## zinc-blende InSb in F-43m, (110) facet, t_film = 7.0 Å
GGA-PBE results
surface energy: 0.37 J/m2

## Nb2TaTiC2 in P3m1
TPSS results
density of states within about 0.4 eV of the Fermi level: 0.576 states/eV per atom

## Pb3SnTe4 in Pm-3m
MACE-MPA-0 (machine-learned potential) results
remark: doubtful: the cell and its end members may not have kept one structure
energy of mixing from SnTe and PbTe in the Fm-3m structure: 3.461 meV/atom

## ordered Ge0.6Si0.4 in R-3m
GGA-PBEsol results
lattice constant a: 3.947 Å
lattice constant c: 48.35 Å

## Zn2CdMgS4 in P3m1
GGA-PBEsol results
remark: without LO-TO splitting
top optical phonon: 381 cm-1

## ThSb2 in P4/nmm
r²SCAN results
energy of formation: -0.93 eV/atom

## Bi2Sb2SeTe5, two-dimensional structure
PW91 results
ionization energy: 5.15 eV

## In6Se5S in Cm
PBE+D3(BJ) results
lattice constant a: 6.949 Å
lattice constant b: 12.03 Å
lattice constant c: 8.589 Å
density: 5.358 g/cm³
mean distance to the nearest neighbour: 2.621 Å
β of the conventional cell: 105.6 °

## SnGe2Si11C2 in Cm
optB88-vdW results
calculated band gap: 0.00 eV

## PdPtSi2 in Pmn21
GGA-PBE results
lattice constant a: 3.580 Å
lattice constant b: 5.620 Å
lattice constant c: 6.049 Å

## Sb2STe2 in C2/m, (010) facet, t_film = 6.2 Å
GGA-PBE results
calculated smallest direct gap: 0.287 eV

## Cd3S2Se in P3m1, neutral sulfur self-interstitial, 36-site supercell
HSE06@PBE results
calculated widest gap near the Fermi level: 1.452 eV
calculated gap between filled and empty levels: 1.452 eV